Relaxed structures from a DFT study of interstitial H in amorphous In-Si-Zn oxide (In:Si:Zn = 3:1:2)

They can include metastable forms and reference structures, such as a clean host or a free molecule. Learned potentials proposed many of the starting structures, and made any amorphous part.

A periodic cell (HIn30O85Si10Zn20, charge +1), relaxed in r2SCAN:
146
Lattice="12.3342 0 0 0 12.3342 0 0 0 12.3342" pbc="T T T"
H 9.965 8.979 0.463
Zn 9.465 11.362 0.493
In 7.122 4.054 0.554
O 5.248 4.815 0.558
O 8.542 5.547 0.657
O 2.297 8.534 0.696
Zn 1.744 6.704 0.815
Zn 0.276 11.288 1.092
O 5.992 11.277 1.061
Zn 5.685 9.407 1.225
O 11.044 0.06 1.254
In 11.212 2.268 1.255
Zn 7.958 7.254 1.339
In 3.842 11.77 1.346
O 2.627 2.682 1.411
O 10.223 7.716 1.443
O 11.001 4.543 1.481
O 7.117 1.361 1.708
In 3.575 4.487 1.772
O 0.025 9.259 2.013
O 1.855 11.758 2.047
O 6.919 8.511 2.342
O 1.837 5.611 2.381
O 8.613 11.142 2.391
O 4.116 9.779 2.461
Zn 1.754 1.472 2.641
O 7.685 3.699 2.628
Si 11.221 8.245 2.629
O 9.623 1.907 2.694
Zn 9.274 4.939 2.662
Si 7.995 2.118 2.824
In 2.023 9.521 2.762
O 0.042 2.554 2.923
In 6.556 12.019 3.007
Zn 10.146 12.111 2.974
O 4.541 0.192 3.202
In 12.285 4.909 3.163
O 8.357 6.529 3.364
O 11.793 7.046 3.571
In 8.329 9.411 3.571
O 4.191 4.925 3.721
O 10.39 9.133 3.774
O 7.58 1.278 4.145
In 4.98 8.836 4.117
O 10.399 4.345 4.222
O 2.889 7.995 4.178
Zn 2.637 6.019 4.324
O 6.632 10.392 4.396
O 2.034 1.227 4.497
O 10.914 0.075 4.633
In 10.894 2.271 4.589
O 5.907 7.069 4.647
O 1.592 10.631 4.639
Si 7.509 6.809 4.71
In 3.377 12.044 4.878
O 0.972 4.768 4.983
In 5.437 4.717 5.342
Zn 0.51 12.273 5.35
O 8.29 8.094 5.403
O 7.543 5.458 5.647
In 10.986 8.096 5.584
O 4.196 10.188 5.641
In 1.891 3.002 5.723
O 3.997 3.052 5.822
In 2.324 9.072 5.927
O 0.033 2.012 5.976
O 5.057 0.562 6.065
Zn 7.881 1.532 6.057
In 9.473 4.747 6.07
Zn 9.906 11.672 6.135
O 9.502 2.611 6.251
O 6.464 2.89 6.257
O 0.609 7.913 6.335
In 6.11 11.123 6.343
O 2.788 5.623 6.407
Si 5.068 2.107 6.589
Zn 0.696 5.908 6.624
O 8.044 11.999 6.646
O 10.763 6.303 6.691
O 10.115 9.698 6.729
O 2.132 0.016 6.923
O 5.284 5.675 7.287
O 11.514 12.062 7.279
O 3.537 7.769 7.536
In 8.242 9.026 7.455
O 6.236 9.446 7.489
Si 3.727 6.143 7.601
O 1.702 2.908 7.844
O 1.8 9.891 7.832
In 0.275 1.39 7.96
O 4.814 2.169 8.182
Zn 9.45 2.775 8.245
O 8.979 4.708 8.174
Si 2.332 11.375 8.192
Zn 0.875 8.229 8.359
In 7.065 5.777 8.548
O 8.434 7.345 8.638
O 0.394 6.299 8.674
In 10.851 10.714 8.689
O 3.856 11.161 8.736
Zn 3.239 3.218 8.797
In 4.487 9.106 8.764
In 10.421 6.285 8.888
O 11.271 2.628 9.033
O 3.28 5.433 9.03
O 8.278 1.574 9.136
O 8.831 10.223 9.229
O 11.761 9.007 9.309
O 1.459 12.107 9.405
Zn 7.828 11.831 9.6
In 6.284 2.363 9.671
O 6.361 4.423 9.896
O 5.663 6.994 10.026
O 6.103 0.253 10.086
O 11.323 12.159 10.167
O 2.933 8.463 10.314
O 5.846 9.623 10.27
In 1.399 5.581 10.354
Si 11.576 3.332 10.469
O 10.879 4.8 10.458
O 3.961 3.137 10.559
Zn 8.838 8.728 10.57
Zn 4.456 11.654 10.555
O 10.191 7.341 10.74
O 0.824 3.539 10.81
Si 0.475 12 10.765
Zn 9.122 1.617 10.936
In 4.613 5.201 10.864
Si 6.011 8.218 11.048
In 11.912 8.718 11.342
O 8.441 12.238 11.533
O 7.348 2.49 11.603
O 10.727 2.468 11.6
O 0.575 10.586 11.601
O 0.994 0.839 11.752
In 2.632 2.136 11.76
O 7.426 8.138 11.818
Si 3.285 8.947 11.809
O 2.802 5.543 11.911
O 0.245 6.793 11.879
O 3.555 10.538 11.894
O 4.268 0.761 12.081
O 10.085 9.669 12.091
In 6.509 0.572 12.192
O 4.804 8.224 12.215
In 10.546 5.94 12.281

A periodic cell (HIn30O85Si10Zn20, charge +1), relaxed in HSE06:
146
Lattice="12.3342 0 0 0 12.3342 0 0 0 12.3342" pbc="T T T"
In 7.13 4.07 0.516
H 9.993 8.963 0.477
Zn 9.479 11.352 0.502
O 5.236 4.775 0.554
O 8.553 5.548 0.621
O 2.317 8.532 0.699
Zn 1.764 6.693 0.79
Zn 0.293 11.296 1.103
O 5.999 11.29 1.069
Zn 5.703 9.414 1.226
O 11.056 0.069 1.263
In 11.198 2.28 1.264
Zn 7.967 7.25 1.324
O 2.643 2.689 1.423
O 10.27 7.707 1.435
In 3.859 11.766 1.363
O 11.015 4.555 1.484
O 7.146 1.343 1.697
In 3.605 4.466 1.811
O 1.876 11.767 2.05
O 0.049 9.258 2.059
O 6.959 8.527 2.324
O 1.868 5.596 2.37
O 8.635 11.143 2.419
O 4.126 9.775 2.468
Zn 1.755 1.479 2.646
O 7.705 3.696 2.569
Si 11.247 8.226 2.638
O 9.631 1.913 2.706
Zn 9.289 4.94 2.654
Si 8.004 2.124 2.803
In 2.044 9.515 2.763
O 0.038 2.556 2.915
In 6.579 12.023 3
Zn 10.163 12.127 2.981
O 4.566 0.177 3.208
In 12.306 4.909 3.163
O 8.356 6.528 3.335
O 11.816 7.023 3.565
In 8.336 9.409 3.57
O 4.219 4.908 3.743
O 10.389 9.089 3.781
O 7.564 1.31 4.124
In 4.981 8.857 4.128
O 10.412 4.348 4.227
O 2.893 8.009 4.184
Zn 2.666 6.024 4.317
O 6.637 10.396 4.378
O 2.063 1.233 4.501
O 10.933 0.084 4.644
In 10.898 2.283 4.596
O 5.905 7.092 4.61
O 1.625 10.636 4.629
Si 7.497 6.811 4.67
In 3.394 12.04 4.863
O 0.992 4.755 4.982
Zn 0.537 12.291 5.316
In 5.446 4.701 5.364
O 8.274 8.084 5.387
O 7.529 5.443 5.579
In 10.964 8.1 5.599
O 4.204 10.199 5.636
In 1.889 2.991 5.728
O 3.985 3.06 5.863
In 2.329 9.079 5.921
Zn 7.886 1.553 6.027
O 0.038 1.998 5.963
O 5.037 0.561 6.082
In 9.45 4.763 6.054
Zn 9.912 11.67 6.144
O 9.503 2.638 6.241
O 6.448 2.883 6.253
O 0.595 7.926 6.317
In 6.133 11.143 6.309
O 2.801 5.673 6.398
Si 5.06 2.103 6.604
Zn 0.722 5.921 6.614
O 8.042 12.021 6.588
O 10.725 6.315 6.691
O 10.088 9.685 6.74
O 2.077 0.004 6.927
O 5.3 5.683 7.285
O 11.441 12.092 7.347
O 3.588 7.79 7.539
In 8.223 9.007 7.456
O 6.247 9.511 7.498
Si 3.746 6.167 7.598
O 1.697 2.887 7.835
O 1.815 9.87 7.819
In 0.26 1.393 7.947
O 4.836 2.166 8.199
Zn 9.452 2.778 8.237
O 8.952 4.711 8.156
Si 2.287 11.368 8.193
Zn 0.803 8.244 8.324
In 7.044 5.769 8.592
O 8.406 7.33 8.632
O 0.371 6.302 8.667
In 10.804 10.743 8.737
Zn 3.245 3.22 8.776
In 4.471 9.158 8.764
O 3.801 11.189 8.768
In 10.391 6.258 8.879
O 11.265 2.615 9.047
O 3.281 5.434 9.004
O 8.289 1.571 9.14
O 8.812 10.2 9.236
O 11.769 9.069 9.327
O 1.38 12.08 9.388
In 6.334 2.34 9.653
Zn 7.779 11.761 9.671
O 6.336 4.386 9.894
O 6.087 0.252 10.113
O 5.67 6.93 10.07
O 5.861 9.569 10.244
O 11.277 12.141 10.246
In 1.39 5.584 10.33
O 2.968 8.497 10.321
Si 11.557 3.336 10.475
O 10.832 4.787 10.452
O 3.893 3.138 10.561
Zn 8.836 8.697 10.575
Zn 4.398 11.712 10.571
O 10.208 7.332 10.712
O 0.792 3.57 10.813
Si 0.449 11.992 10.781
Zn 9.133 1.579 10.935
In 4.591 5.164 10.864
Si 6.005 8.184 11.048
In 11.913 8.72 11.335
O 7.344 2.484 11.604
O 10.721 2.474 11.615
O 0.574 10.584 11.619
O 8.423 12.222 11.557
O 1.007 0.837 11.733
In 2.624 2.14 11.784
O 7.422 8.121 11.81
Si 3.308 8.955 11.819
O 2.791 5.565 11.86
O 0.244 6.804 11.864
O 3.583 10.542 11.92
O 4.257 0.769 12.105
O 10.093 9.649 12.103
In 6.497 0.586 12.202
O 4.817 8.226 12.225
In 10.559 5.942 12.271

A periodic cell (HIn30O85Si10Zn20, charge +1), relaxed in r2SCAN:
146
Lattice="12.3342 0 0 0 12.3342 0 0 0 12.3342" pbc="T T T"
O 5.225 4.882 0.522
In 7.086 4.108 0.6
O 8.54 5.563 0.717
Zn 1.696 6.622 0.747
O 2.345 8.443 0.727
O 5.986 11.272 1.057
O 11.173 0.128 1.252
In 11.29 2.314 1.25
Zn 5.747 9.42 1.285
Zn 0.342 11.227 1.319
In 3.837 11.788 1.277
O 11.044 4.527 1.446
Zn 8.101 7.365 1.398
O 2.698 2.678 1.474
O 10.246 7.597 1.476
O 7.165 1.37 1.675
In 3.585 4.52 1.754
O 0.036 9.236 2.045
O 1.918 11.895 2.198
O 1.838 5.614 2.356
O 6.892 8.485 2.458
O 7.669 3.717 2.639
Zn 9.263 4.962 2.641
Si 11.195 8.223 2.632
O 4.075 9.865 2.572
O 9.635 1.923 2.671
In 2.058 9.22 2.741
O 8.478 11.19 2.708
Zn 1.807 1.525 2.758
Si 7.999 2.138 2.811
Zn 10.052 12.128 2.779
O 0.098 2.54 2.963
In 6.572 12.041 3.024
O 4.584 0.354 3.06
In 12.26 4.953 3.141
O 8.387 6.515 3.459
O 11.844 7.073 3.595
O 4.189 4.909 3.712
In 8.279 9.443 3.716
O 10.363 9.105 3.773
O 7.553 1.344 4.141
In 5.031 8.769 4.131
O 10.391 4.339 4.176
O 2.948 7.894 4.197
Zn 2.617 5.952 4.329
O 10.9 0.02 4.542
In 10.848 2.245 4.541
O 1.579 10.443 4.538
O 6.485 10.395 4.458
In 3.438 11.775 4.458
O 1.971 0.943 4.736
O 5.908 6.994 4.699
Zn 0.428 11.994 4.693
Si 7.519 6.792 4.785
O 0.953 4.849 4.936
In 5.434 4.677 5.318
O 8.247 8.116 5.466
In 10.957 8.117 5.591
O 4.12 10.137 5.632
O 3.885 3.006 5.737
In 1.824 3.124 5.764
O 7.553 5.451 5.752
O 4.89 0.497 5.994
O 12.279 2.28 5.962
In 9.517 4.731 6.04
In 2.348 8.977 5.958
Zn 7.807 1.53 6.057
Zn 9.87 11.684 6.144
O 9.447 2.585 6.198
O 6.333 2.841 6.211
H 2.213 0.401 6.393
O 2.703 5.574 6.435
O 0.584 7.931 6.353
In 6.005 11.122 6.404
Si 4.932 2.043 6.521
Zn 0.605 5.928 6.628
O 10.777 6.301 6.664
O 7.969 11.997 6.657
O 10.123 9.723 6.762
O 5.216 5.634 7.244
O 2.016 0.224 7.337
O 3.509 7.74 7.535
In 8.24 9.071 7.54
O 6.211 9.423 7.51
O 11.232 12.227 7.461
Si 3.674 6.106 7.592
O 1.728 9.946 7.759
In 0.14 1.491 7.853
O 1.603 2.997 7.873
O 4.681 2.109 8.12
O 9.013 4.678 8.136
Zn 9.415 2.754 8.19
In 7.079 5.715 8.386
Zn 0.784 8.258 8.363
Si 2.344 11.294 8.361
O 8.409 7.276 8.498
O 0.333 6.319 8.669
O 3.901 11.053 8.717
Zn 3.163 3.199 8.81
In 4.554 8.976 8.818
In 10.847 10.74 8.801
In 10.353 6.295 8.898
O 3.245 5.431 9.035
O 8.15 1.685 9.094
O 11.19 2.612 9.064
O 8.811 10.283 9.268
O 11.862 9.119 9.444
Zn 7.884 11.985 9.506
O 1.562 11.903 9.637
In 6.103 2.376 9.675
O 6.287 4.449 9.763
O 5.654 7.068 10.043
O 6.111 0.257 10.075
In 1.34 5.573 10.325
O 2.982 8.432 10.343
O 5.848 9.66 10.344
O 11.407 12.087 10.411
O 3.984 3.128 10.533
Si 11.533 3.339 10.479
O 10.837 4.806 10.459
Zn 4.56 11.539 10.56
O 10.11 7.362 10.719
O 0.781 3.538 10.807
In 4.607 5.245 10.817
Zn 8.958 1.907 10.909
Zn 8.908 8.938 10.86
Si 0.6 11.939 10.961
Si 6.037 8.246 11.112
O 8.533 0.083 11.432
In 11.821 8.757 11.496
O 10.679 2.488 11.616
O 7.201 2.574 11.595
In 2.707 2.138 11.809
Si 3.312 8.917 11.838
O 0.675 10.566 11.843
O 1.075 0.865 11.855
O 2.773 5.492 11.862
O 0.215 6.796 11.85
O 7.426 8.172 11.914
O 3.537 10.516 11.912
O 4.316 0.749 12.037
O 10.158 9.81 12.043
Zn 10.157 11.675 12.039
In 6.595 0.534 12.183
In 10.514 5.966 12.263
O 4.829 8.24 12.283

A periodic cell (HIn30O85Si10Zn20, charge +1), relaxed in HSE06:
146
Lattice="12.3342 0 0 0 12.3342 0 0 0 12.3342" pbc="T T T"
O 5.178 4.836 0.536
In 7.072 4.16 0.575
O 8.546 5.575 0.677
Zn 1.709 6.633 0.739
O 2.347 8.444 0.758
O 11.173 0.164 1.204
In 11.211 2.362 1.243
Zn 0.326 11.215 1.176
O 6.028 11.263 1.163
Zn 5.761 9.387 1.312
O 11.036 4.559 1.423
Zn 8.166 7.39 1.362
O 10.291 7.623 1.433
In 3.876 11.714 1.42
O 2.689 2.661 1.463
O 7.098 1.365 1.727
In 3.587 4.476 1.807
O 0.052 9.272 2.062
O 1.877 11.821 2.11
O 1.854 5.582 2.325
O 7.021 8.525 2.403
O 4.119 9.747 2.523
O 7.657 3.74 2.587
Zn 9.26 4.973 2.622
Si 11.225 8.229 2.608
Zn 1.743 1.473 2.662
O 9.593 1.947 2.665
Si 7.959 2.166 2.808
In 2.068 9.341 2.755
Zn 10.077 12.191 2.752
O 0.043 2.562 2.921
O 8.495 11.292 2.914
In 12.267 4.952 3.115
In 6.542 12.061 3.125
O 4.514 0.201 3.258
O 8.405 6.531 3.423
O 11.857 7.059 3.549
O 4.199 4.901 3.741
In 8.295 9.46 3.716
O 10.372 9.081 3.756
O 7.483 1.435 4.153
O 10.385 4.361 4.166
O 2.905 7.935 4.218
In 4.979 8.835 4.193
Zn 2.623 5.974 4.31
O 10.923 0.105 4.536
In 10.866 2.298 4.549
O 6.491 10.359 4.492
O 1.852 1.106 4.598
O 5.906 7.061 4.637
O 1.622 10.523 4.582
Si 7.506 6.819 4.719
Zn 0.429 12.009 4.724
O 1.001 4.813 4.882
In 3.37 11.997 4.878
In 5.46 4.683 5.32
O 8.261 8.104 5.445
O 7.519 5.458 5.649
In 10.916 8.1 5.564
In 1.832 3.032 5.675
O 4.119 10.162 5.705
O 3.912 2.985 5.77
In 2.323 8.994 5.949
Zn 7.804 1.543 6.043
In 9.462 4.748 6.007
O 5.037 0.545 6.075
O 12.187 2.554 6.073
Zn 9.857 11.67 6.073
O 9.427 2.614 6.193
O 6.372 2.911 6.26
O 0.549 7.928 6.299
O 2.677 5.531 6.444
In 6.056 11.098 6.418
Zn 0.583 5.922 6.545
Si 4.998 2.097 6.581
O 10.74 6.296 6.642
O 7.991 12.01 6.617
O 10.09 9.711 6.73
O 2.397 12.27 7.045
O 5.214 5.623 7.247
H 2.38 0.912 7.344
O 11.314 12.149 7.346
In 8.233 9.047 7.531
O 6.22 9.423 7.547
Si 3.66 6.055 7.588
O 3.496 7.679 7.575
In 12.308 1.507 7.828
O 1.884 2.299 7.751
O 1.771 9.857 7.783
O 8.928 4.721 8.098
O 4.742 2.152 8.168
Zn 9.299 2.812 8.179
Zn 0.737 8.215 8.302
Si 2.401 11.222 8.317
In 7.023 5.734 8.469
O 8.373 7.277 8.512
O 0.306 6.286 8.634
In 10.83 10.73 8.733
Zn 3.151 3.178 8.827
In 4.543 8.922 8.839
In 10.31 6.291 8.87
O 3.892 10.962 8.853
O 11.106 2.66 9.021
O 3.221 5.302 8.997
O 8.123 1.693 9.131
O 8.813 10.303 9.235
O 11.824 9.11 9.364
O 1.481 11.966 9.424
Zn 7.871 11.983 9.566
In 6.1 2.363 9.753
O 6.268 4.442 9.836
O 5.634 7.032 10.043
O 6.106 0.249 10.16
In 1.317 5.62 10.313
O 11.395 12.117 10.308
Si 11.477 3.384 10.431
O 10.716 4.812 10.441
O 3.011 8.405 10.394
O 5.848 9.615 10.355
O 3.967 3.08 10.567
O 0.724 3.608 10.637
Zn 4.617 11.443 10.645
O 10.131 7.374 10.678
In 4.564 5.207 10.839
Zn 8.916 8.941 10.832
Si 0.604 11.963 10.815
Zn 8.939 1.916 10.938
Si 6.038 8.204 11.115
In 11.826 8.757 11.405
O 8.532 0.09 11.469
O 10.689 2.501 11.588
O 1.117 0.871 11.697
O 7.2 2.57 11.651
O 0.681 10.586 11.687
O 2.749 5.529 11.805
O 0.21 6.817 11.827
In 2.807 2.018 11.855
O 7.452 8.126 11.857
Si 3.339 8.887 11.886
O 10.195 9.826 11.982
O 3.584 10.477 11.999
Zn 10.194 11.692 11.976
O 4.367 0.681 12.178
In 10.512 5.993 12.238
In 6.603 0.509 12.255
O 4.859 8.192 12.303

A periodic cell (HIn30O85Si10Zn20, charge -1), relaxed in r2SCAN:
146
Lattice="12.3342 0 0 0 12.3342 0 0 0 12.3342" pbc="T T T"
In 10.562 5.895 0
O 4.912 8.21 0.021
O 5.139 4.634 0.542
In 7.084 4.168 0.597
O 2.364 8.543 0.685
O 8.536 5.626 0.812
Zn 1.685 6.766 0.767
Zn 0.279 11.18 1.103
O 6.031 11.3 1.053
O 11.148 0.113 1.233
Zn 8.281 7.513 1.249
In 11.207 2.325 1.318
O 2.478 2.635 1.344
Zn 5.94 9.409 1.337
In 3.887 11.684 1.268
O 10.97 4.513 1.535
O 10.282 7.542 1.544
In 3.347 4.49 1.596
O 7.067 1.435 1.689
O 0.031 9.21 2.046
O 1.895 11.682 2.001
O 1.624 5.651 2.304
O 7.093 8.377 2.477
O 4.167 9.726 2.454
Zn 1.732 1.423 2.604
O 7.731 3.746 2.575
O 9.572 1.883 2.717
Si 11.215 8.216 2.684
In 2.055 9.5 2.714
Si 7.946 2.167 2.825
Zn 9.224 5.041 2.758
O 8.447 11.283 2.83
Zn 10.098 12.108 2.815
O 0.035 2.576 3
In 6.494 12.093 3.042
O 4.462 0.192 3.137
In 12.233 4.906 3.263
O 3.785 4.783 3.58
O 11.803 7.059 3.679
O 10.328 9.094 3.787
In 8.247 9.501 3.772
O 7.413 1.463 4.18
Zn 2.495 6.084 4.218
O 8.47 6.183 4.18
O 2.786 7.999 4.164
In 4.886 8.785 4.177
O 10.433 4.335 4.291
O 6.376 10.376 4.369
O 2.033 1.204 4.457
O 10.901 0.058 4.556
In 10.796 2.257 4.615
O 1.522 10.654 4.587
O 5.827 7.016 4.705
H 6.649 3.987 4.829
In 3.335 11.961 4.81
In 5.129 4.662 5.106
O 1.089 4.889 5.137
Si 7.38 6.874 5.161
Zn 0.476 12.329 5.232
In 10.908 8.08 5.599
O 8.076 8.321 5.556
In 1.918 2.974 5.671
O 4.043 10.086 5.701
O 0.019 2.006 5.916
O 4.046 2.886 5.903
In 2.134 9.093 5.921
O 4.935 0.417 6.025
In 9.246 4.859 6.034
Zn 7.86 1.451 6.088
Zn 9.941 11.623 6.081
O 9.383 2.692 6.221
O 3.677 5.6 6.306
O 0.508 7.852 6.336
In 6.073 11.083 6.317
O 7.389 5.877 6.457
O 8.06 11.873 6.521
Zn 0.337 5.849 6.677
O 10.662 6.298 6.692
Si 4.914 1.851 6.803
O 10.139 9.689 6.768
O 2.093 0.089 6.937
O 6.45 2.316 7.059
O 11.409 12.136 7.35
O 6.218 9.532 7.543
O 2.916 7.778 7.637
In 8.229 9.127 7.628
Si 3.753 6.34 7.729
O 1.601 3.048 7.763
O 1.475 10.029 7.76
In 0.297 1.418 7.905
O 5.217 6.899 8.146
Zn 9.501 2.831 8.213
Si 2.262 11.375 8.159
O 4.357 1.761 8.32
O 9.038 4.722 8.273
Zn 0.971 8.124 8.371
In 7.091 5.879 8.62
In 11.004 10.595 8.645
O 0.289 6.175 8.671
In 4.515 8.93 8.712
O 3.747 10.986 8.722
Zn 3.15 3.259 8.76
O 8.492 7.439 8.759
O 3.163 5.417 8.98
In 10.375 6.318 8.976
O 8.361 1.607 9.134
O 11.283 2.566 9.07
In 6.282 2.284 9.332
O 5.941 4.306 9.287
O 11.799 8.844 9.325
O 8.938 10.325 9.283
O 1.452 12.148 9.407
Zn 8.012 11.973 9.616
O 6.17 0.219 10.044
O 5.938 9.224 10.174
In 1.384 5.528 10.346
O 11.346 11.986 10.303
O 3.109 8.291 10.368
Zn 4.463 11.684 10.437
O 3.783 3.176 10.547
Si 11.561 3.296 10.498
O 10.838 4.747 10.522
O 6.204 6.529 10.735
O 0.803 3.507 10.829
In 4.623 5.09 10.835
Zn 8.957 8.924 10.787
Si 0.557 11.923 10.797
O 10.109 7.301 10.862
Zn 8.967 1.944 10.977
Si 6.16 8.061 11.241
In 11.836 8.698 11.41
O 8.51 0.131 11.549
O 7.195 2.683 11.488
O 10.726 2.429 11.64
O 0.73 10.512 11.605
In 2.608 2.061 11.721
O 0.998 0.785 11.773
O 0.244 6.763 11.813
Si 3.431 8.885 11.829
O 3.677 10.485 11.803
O 2.792 5.541 11.933
O 4.278 0.723 12.011
O 7.51 8.465 12.048
Zn 10.135 11.641 12.001
O 10.227 9.78 12.051
In 6.524 0.638 12.158

A periodic cell (HIn30O85Si10Zn20, charge -1), relaxed in HSE06:
146
Lattice="12.3342 0 0 0 12.3342 0 0 0 12.3342" pbc="T T T"
O 4.913 8.213 0.022
O 5.138 4.633 0.53
In 7.081 4.188 0.587
O 2.375 8.543 0.691
O 8.541 5.627 0.802
Zn 1.683 6.767 0.753
Zn 0.303 11.208 1.104
O 6.044 11.295 1.06
O 11.149 0.116 1.24
Zn 8.304 7.524 1.222
In 11.182 2.334 1.326
O 2.513 2.642 1.349
Zn 5.942 9.396 1.34
In 3.909 11.672 1.284
O 10.968 4.517 1.532
O 10.307 7.541 1.54
In 3.354 4.501 1.584
O 7.089 1.405 1.688
O 1.92 11.682 2.004
O 0.045 9.205 2.086
O 1.62 5.636 2.29
O 7.726 3.736 2.546
O 7.128 8.382 2.46
O 4.173 9.712 2.463
Zn 1.743 1.449 2.615
O 9.57 1.892 2.729
Si 11.229 8.202 2.695
In 2.066 9.504 2.717
Si 7.942 2.164 2.816
Zn 9.22 5.031 2.755
Zn 10.104 12.116 2.831
O 8.463 11.273 2.873
O 0.029 2.574 2.984
In 6.516 12.079 3.039
O 4.487 0.163 3.15
In 12.232 4.902 3.256
O 3.807 4.822 3.552
O 11.806 7.038 3.68
O 10.327 9.06 3.799
In 8.248 9.482 3.775
O 7.398 1.472 4.166
Zn 2.485 6.086 4.19
O 8.461 6.157 4.193
O 2.781 8.008 4.166
In 4.88 8.793 4.191
O 10.444 4.33 4.29
O 6.381 10.364 4.368
O 2.049 1.211 4.465
O 10.911 0.071 4.568
In 10.804 2.264 4.622
O 1.55 10.661 4.583
O 5.833 7.035 4.693
H 6.638 4.004 4.829
In 3.348 11.963 4.81
In 5.108 4.655 5.094
O 1.095 4.872 5.133
Zn 0.493 -0.001 5.222
Si 7.374 6.867 5.16
In 10.908 8.089 5.613
O 8.074 8.308 5.555
In 1.909 2.963 5.692
O 4.047 10.088 5.695
O 0.019 1.998 5.918
O 4.038 2.881 5.903
In 2.14 9.098 5.913
In 9.245 4.872 6.023
O 4.926 0.409 6.05
Zn 7.851 1.476 6.067
Zn 9.94 11.627 6.092
O 9.382 2.711 6.21
O 3.689 5.595 6.314
O 0.508 7.862 6.325
In 6.091 11.089 6.301
O 7.383 5.874 6.455
O 8.053 11.9 6.493
Zn 0.331 5.861 6.664
O 10.658 6.305 6.686
Si 4.91 1.854 6.806
O 10.122 9.682 6.777
O 2.077 0.087 6.944
O 6.442 2.322 7.054
O 11.382 12.14 7.384
O 2.924 7.777 7.632
In 8.22 9.107 7.628
O 6.226 9.563 7.551
Si 3.756 6.342 7.729
O 1.492 10.02 7.735
O 1.594 3.016 7.768
In 0.28 1.409 7.906
O 5.217 6.902 8.144
Zn 9.501 2.835 8.205
Si 2.255 11.367 8.155
O 4.369 1.782 8.326
O 9.036 4.728 8.255
Zn 0.957 8.132 8.357
In 7.079 5.872 8.61
O 0.276 6.181 8.679
In 4.513 8.932 8.705
In 10.974 10.606 8.664
O 3.733 10.983 8.732
Zn 3.143 3.26 8.761
O 8.482 7.423 8.752
O 3.161 5.418 8.975
In 10.36 6.293 8.974
O 8.355 1.623 9.141
O 11.278 2.562 9.079
In 6.294 2.286 9.324
O 5.958 4.301 9.313
O 11.818 8.889 9.332
O 8.921 10.324 9.269
O 1.428 12.119 9.398
Zn 8.004 11.979 9.628
O 6.165 0.238 10.06
O 5.92 9.22 10.17
In 1.379 5.527 10.345
O 11.343 11.987 10.319
O 3.118 8.31 10.372
Zn 4.47 11.672 10.443
Si 11.546 3.3 10.503
O 10.797 4.734 10.526
O 3.742 3.187 10.558
O 6.173 6.529 10.725
O 0.778 3.535 10.832
In 4.613 5.082 10.833
O 10.121 7.292 10.842
Zn 8.953 8.91 10.774
Si 0.554 11.915 10.796
Zn 8.958 1.945 10.989
Si 6.144 8.056 11.231
In 11.828 8.697 11.397
O 8.507 0.129 11.55
O 7.196 2.685 11.512
O 0.715 10.514 11.617
In 2.637 2.039 11.746
O 10.725 2.432 11.652
O 1.025 0.778 11.753
O 0.237 6.771 11.802
Si 3.435 8.891 11.833
O 3.685 10.487 11.821
O 2.79 5.548 11.921
O 4.292 0.714 12.036
O 7.502 8.447 12.021
O 10.222 9.77 12.028
Zn 10.135 11.635 12.01
In 6.527 0.638 12.164
In 10.565 5.896 12.327
